Compound & Space group & Case & Theory & Remark & Result \\
\hline
CuInSiS$_{4}$ & No. 82 & - & LDA & - & ΔH$_{f}$ -0.67 eV/atom \\
In$_{2}$AlBN$_{4}$ & No. 82 & -1% uniaxial strain along [110] & PBEsol+D3(BJ) & - & calculated bandgap energy 1.66 eV \\
Hf$_{2}$TiMnAl$_{3}$ & No. 183 & -2% uniaxial strain along [11-20] & r2SCAN+rVV10 & doubtful & net magnetic moment μ 0.31 μB per atom \\
MoAu$_{2}$ & No. 227 & - & PET-OMat-S (machine-learned potential) & - & ΔH$_{f}$ 0.67 eV/atom \\
Cd$_{2}$Zn$_{3}$Se$_{3}$Te$_{2}$ & No. 160 & - & WC & doubtful: the gap is so narrow that the bands may be crossed or inverted & calculated direct band gap 0.056 eV \\
LuAgF4 & P4/mmm & - & WC & - & V/N 13.7 Å³ per atom \\
Mg$_{2}$CdZn$_{2}$Se$_{5}$ & No. 160 & - & PBEsol & - & direction-averaged hole mass m$_{h}$ (harmonic mean) 0.357 m_0; G$_{H}$ 18.63 GPa; aggregate Young's modulus Y (VRH) 50.13 GPa; elastic stiffness coefficient c$_{11}$ 83.74 GPa; elastic stiffness coefficient c$_{12}$ 40.23 GPa \\
Al3GaSb2Bi2 & Fmm2 & -1% uniaxial strain along [010] & r2SCAN & without LO-TO splitting & top zone-centre optical mode 322 1/cm \\